| crystal | case | method | remark | result |
|---|---|---|---|---|
| clean Si(001)-2×1 at an in-plane strain of +1.5% | neutral Ge atom on Si's site, 2.44 nm² cell | r2SCAN+rVV10 | this method missed its lab check | E_seg, 9th → 6th layer (negative if favorable) 0.00 eV |
| H-covered Si(001)-2×1, strained by +1.5% in its plane | neutral P atom on Si's site, 2.44 nm² cell | rev-vdW-DF2//r2SCAN+rVV10 | r2SCAN+rVV10 missed its lab check | E_seg, 9th → 6th layer (negative if favorable) -0.02 eV; segregation energy from the ninth atomic layer to the top atomic layer, with that site's H gone to the gas as ½ H2 (negative if favourable) -0.65 eV |